First-principles data

Within HSE06 with spin–orbit coupling, p-type conduction in LaTiSbO₆ (space group P312) (remark: The holes are so heavy that they may hop rather than move in bands, which the calculation assumes) is found to have a 900 K Seebeck coefficient when doped to 1e+18 carriers per cubic centimeter of 900 μV/K, a 900 K Seebeck coefficient when doped to 1e+19 carriers per cubic centimeter of 702 μV/K, a 900 K Seebeck coefficient when doped to 1e+20 carriers per cubic centimeter of 504 μV/K and a 900 K Seebeck coefficient when doped to 1e+21 carriers per cubic centimeter of 306 μV/K.